Calculated properties

- SiH3SiH2 adsorbed on the Mo(110) surface with 2.3 preadsorbed Cp ligands per nm², 1.75 nm² cell: rev-vdW-DF2 (remark: this method missed its lab check on clean surfaces; an adsorbate has partly split; an adsorbed state may be short-lived) formation energy with SiH4(g) and H2(g) as reference states -3.63 eV